First-principles data

breakdown of MoO$_2$(CH$_3$)Cl already adsorbed on molybdenum (111) into MoO$_2$Cl* and CH$_3$*; harmonic transition-state theory on optB88-vdW//rev-vdW-DF2 (remark: the same calculation in rev-vdW-DF2 missed its lab check on barriers); log10 of the forward rate constant in s⁻¹ at 200 °C: 12.7; log10 of the forward rate constant in s⁻¹ at 300 °C: 12.7; log10 of the forward rate constant in s⁻¹ at 400 °C: 12.8; log10 of the reverse rate constant in s⁻¹ at 300 °C, per site at unit coverages: 9.4
In$_2$Bi in P6$_3$/mmc, r2SCAN-optimized geometry; r2SCAN (remark: without dispersion, so weakly bound layers or chains may lie too far apart); average carrier speed at the Fermi level: 10.9 ×10⁵ m/s